First-principles data

With HSE06, we obtain for H_i near the Al2O3/GaAs(001) interface with As termination (3.5 Å into the amorphous Al2O3 from interface 2, the lower As-terminated (001) face of GaAs against Al2O3, bonded to 1 O at charge +1, bonded to 1 Al at charge -1) (remark: one site in one model; shallow levels aren't counted; its depth differs with its charge) a stable charge state at the VBM of GaAs of 1 e and a most stable defect charge when the Fermi energy is at the bottom of the GaAs conduction band of -1 e.